GaTiSi (Cmcm, no. 63), +2.4% isotropic strain within the (001) plane by r²SCAN-L → average DOS within approximately ±0.2 eV of the Fermi level 0.515 states/eV per atom, strain energy 8.249 meV per atom, average in-plane normal stress (+ tensile, − compressive) 4.470 GPa
AgSrSi<sub>3</sub> (I4mm, no. 107) by HSE06 hybrid DFT (remark: without LO-TO splitting) → highest phonon wavenumber at q = 0 (without LO–TO splitting) 358 cm-1
PbMgS<sub>2</sub> (P6<sub>3</sub>mc, no. 186) by DFT-LDA → effective mass of electrons 0.39 m0
TiZnN<sub>2</sub> (P3m1, no. 156) by DFT (PBEsol) → static dielectric constant ε<sub>0</sub> 143.6
Ru<sub>5</sub>Ta (P-62m, no. 189) by r²SCAN+rVV10 → average DOS within approximately ±0.2 eV of the Fermi level 1.003 states/eV per atom
Au2Al2Se3Te (C2), at 2 GPa by DFT (PBEsol) (remark: doubtful: it relaxed to a cell whose proportions differ from the given one's by over 8%; without LO-TO splitting) → highest phonon wavenumber at q = 0 (without LO–TO splitting) 371 cm-1
AgCuZn2 (I4/mmm) by HSE06 hybrid DFT → average DOS within approximately ±0.2 eV of the Fermi level 0.215 states/eV per atom, mean magnitude of the group velocity on the Fermi surface 15.87 10⁵ m/s
Ni6In2N (Fm-3m) by DFT (PBEsol) → Poisson's ratio (Hill) 0.353, aggregate compressional wave velocity V<sub>P</sub> 5.254 km s⁻¹, polycrystalline shear wave velocity 2.503 km s⁻¹, Debye temperature from elastic constants 368.8 K